We ran r2SCAN+D3(BJ) on PtSnTiS6 (R3) (pressure: 8 GPa) (remark: without LO-TO splitting) and found that its highest zone-center phonon is 360 cm-1. We ran MACE-MPA-0 (machine-learned potential) on Zr3N (P6322) (remark: without LO-TO splitting) and found that its highest zone-center phonon is 458 cm-1. When Sn3S2Se4 (Cm) (biaxially strained by +1.5% in the (001) plane, cell otherwise fixed) is calculated with r2SCAN+D3(BJ) (remark: without LO-TO splitting), the highest zone-center phonon is 302 cm-1. We ran vdW-DF2 on AgCoBa2C (P4/mmm) (pressure: 3 GPa) (remark: without LO-TO splitting) and found that its highest zone-center phonon is 607 cm-1. We ran PBEsol+D3(BJ) on Cs2AlF5 (P4/mmm) (remark: without LO-TO splitting) and found that its highest zone-center phonon is 622 cm-1. When Rh10SnPb (C2/m) (-1% uniaxial strain along [100]) is calculated with GGA-PBEsol (remark: without LO-TO splitting), the highest zone-center phonon is 235 cm-1. When ordered Sc0.5Ga0.5N (R3m) is calculated with r2SCAN meta-GGA (remark: without LO-TO splitting), the highest zone-center phonon is 707 cm-1. We ran GGA-PBEsol on Ti2AgCuAl2 (P-6m2) (remark: without LO-TO splitting) and found that its highest zone-center phonon is 346 cm-1. We ran GGA-PBEsol on Cu2ZrGe (Fm-3m) (remark: without LO-TO splitting) and found that its highest zone-center phonon is 194 cm-1. When Ag2Pb2S3 (C2/m) is calculated with r2SCAN meta-GGA (remark: without LO-TO splitting), the highest zone-center phonon is 272 cm-1. When 3R-NbSe2 (biaxial ε∥ = +1%, (0001) plane) is calculated with HSE06+D3(BJ) (remark: without LO-TO splitting), the highest zone-center phonon is 303 cm-1. When Mg2SrSb2O8 (R-3) is calculated with GGA-PBEsol (remark: without LO-TO splitting), the highest zone-center phonon is 768 cm-1.